First-principles data

Ru substituting for Zr (Ru<sub>Zr</sub>) in monoclinic ZrO<sub>2</sub> (charge -3, spin 1/2, about C1 symmetry, nucleus: Ru with 4 O at 1.98 to 2.13 Å and 2 Zr at 2.68 to 2.79 Å, part of the defect and with the most spin) was studied in r2SCAN on HSE06 geometries (remark: not checked against measurements; this charge is never the stable one), where its ¹⁰¹Ru NQCC (eQV_zz/h) equals 124 MHz.